Computed values

As3Cd4K in P4/mmm, no. 123, element: K | PET-MAD, harmonic (on a structure that the potential relaxed and DFT didn't) | lowest Γ-point optical phonon frequency from a machine-learned potential (negative if imaginary): 40 cm-1 | MLIP highest zone-center phonon frequency without the non-analytical correction: 179 cm-1 | MLIP-predicted frequency of the softest cell-doubling mode (negative for an unstable mode): 9 cm-1 | frequency of the most unstable phonon mode with a machine-learned interatomic potential (negative, or 0 if all modes are stable): 0 cm-1 | maximum phonon frequency (machine-learning potential): 191 cm-1 | ⟨ωph⟩ (ML potential): 101 cm-1